Calculated properties

## reaction MoCp2Cl2* + Al(CH3)3* → MoCp2Cl* + Al(CH3)3Cl* on Mo(110)
harmonic transition-state theory on rev-vdW-DF2 results
remark: this method missed its lab check on barriers; a pose with a barely broken bond is lower; an adsorbate's ring lies on the surface, and has nearly left its metal; the barrier may be far too high, as the path may not begin at the reactant's lowest pose; only an estimate, as no saddle converged
log10 of the backward rate constant in s⁻¹ (300 °C, per site at unit coverages): -11.1

## the reaction SiH4* → SiH3* + H* on Ru(10-15) precovered with 5.9 Si per nm², 1.35 nm² cell
harmonic transition-state theory on optB88-vdW//rev-vdW-DF2 results
remark: the same calculation in rev-vdW-DF2 missed its lab check on clean surfaces' barriers; no saddle was found on the path
log10 of the backward rate constant in s⁻¹ (300 °C, per site at unit coverages): 5.0
log10 of the reaction probability per collision from the gas (300 °C): 0.0